Simulation summary

crystal & symmetry & system & method & remark & result \\
\hline
cubic Sn$_{3}$Y & - & - & RPBE + Boltzmann transport with electron-phonon scattering & the same calculation in r2SCAN missed its lab check on Hall coefficients for a constant mean free path; may not be converged; the functionals disagree on the Hall coefficient's sign; the phonons aren't converged & 295 K ordinary Hall coeff. (low field, − for electrons, + for holes) 0.065 ×10⁻¹⁰ m³/C; phonon-limited Hall mobility μ$_{H}$ at 295 K 0.25 cm²/(V s) \\
reaction Rh(Me-amd)(CO)2* + O* → Rh(CO)2* + CH3NC(CH3)(O)NCH3* on Rh(111) & - & Me-amd: N,N'-dimethylacetamidinate & optB88-vdW//rev-vdW-DF2 & the same calculation in rev-vdW-DF2 missed its lab check; only an estimate, as no saddle converged & E$_{a}$ relative to separately adsorbed reactants 1.79 eV \\
fluorinated monoclinic HfO2(-111), with 18.3 F per nm² & - & reaction Hf(CH3)* + 3 F* → Hf vacancy + HfF3(CH3)(g) at a top Hf atom (originally bonded to already come out onto the surface, 6.3 Å from its site, and has 6 F), in a rebuilt form of the surface, 1.31 nm² cell & rev-vdW-DF2//r2SCAN+rVV10 & not checked against measurements; the surface has many rebuilt forms, and lower ones may exist; the surface is metastable, as it has a lower form & energy to desorb the etch product 2.12 eV \\
hydrogen-covered (000$\bar{1}$) face of 4H-SiC with bilayer-high surface steps & - & reaction AlCH3(g) + H* → AlH(CH3)* (insertion in a surface bond) at a surface Si atom at a step's edge, 2.62 nm² cell & r2SCAN+rVV10 & - & Al-Si bond length of the newly formed bond in the product 2.51 Å; Al-H bond length of the newly formed bond in the product 1.60 Å \\
Ti$_{3}$SiC$_{2}$ (titanium silicon carbide) & P6$_{3}$/mmc & (10-11) top surface, current in that plane and perpendicular to [-12-10], single crystal with fully diffuse surfaces & r2SCAN + a Boltzmann size-effect model & not checked against measurements; its bulk resistivity comes from a calculation that missed its lab check & resistivity of a 5 nm wide square wire at 295 K 44.4 μΩ cm; resistivity of a 10 nm wide square wire at 295 K 34.5 μΩ cm; resistivity of a 20 nm wide square wire at 295 K 29.1 μΩ cm \\
organosilica glass (SiCOH) with Si:CH3 = 3:1 (model composition Si$_{30}$C$_{10}$O$_{55}$H$_{30}$) & - & one H2O molecule, at one cell's bottleneck, centred 1.86 Å from the nearest atom of the undisturbed glass, closest contact H to O 1.91 Å & r2SCAN on r2SCAN+rVV10 geometries & not checked against measurements; the glass is a bond-switching model & E$_{TS}$ − E$_{gas}$ for permeation (TS: highest point of the easiest path through the glass, gas: free-gas reference state) -0.06 eV; activation energy for diffusion, from the most stable site to the top of the easiest path through the glass 0.35 eV \\
one NO molecule on free-standing monolayer h-BN with a four-atom hole (one N and its three neighbours) whose 6 rim atoms are replaced by O & - & in its physisorption well on the way out & rev-vdW-DF2 on r2SCAN+rVV10 geometries & - & total magnetic moment 1 Bohr magnetons \\
hydrogen-terminated Si(001)-2×1 surface with one tin atom just beneath the reaction site & - & reaction H* + H* → H2(g) (recombinative desorption) at neighbouring atoms of two dimers in one row (Si-H and Si-H), 2.36 nm² cell & transition-state theory on ωB97M-V//r2SCAN+rVV10 & r2SCAN+rVV10 missed its lab check on barriers & log k (base 10, s⁻¹), 400 °C -5.6; log k (base 10, s⁻¹), 600 °C -0.9; log k (base 10, s⁻¹), 800 °C 2.0; log k (base 10, s⁻¹), 1000 °C 4.1 \\